DFT results

Crystal; Space group; Case; Functional; Result
(2 0 -1) Cu6Zn3Sn3Se4S8 surface; No. 8; top layer Zn3Sn3S6, then Cu6Se4S2 and, on the other side, top layer Cu6Se4S2, then Zn3Sn3S6; DFT (r2SCAN); "mean surface energy 0.49 J/m²; mean tensile surface stress averaged over directions 0.8 N/m"
(1 0 0) Bi10O12(SeO4)3 surface; No. 5; top layer O, then Bi and, on the other side, top layer BiO, then O; DFT (r2SCAN); "mean surface energy 0.44 J/m²; filled surface states above valence top 0.19 eV; mean tensile surface stress averaged over directions -0.3 N/m"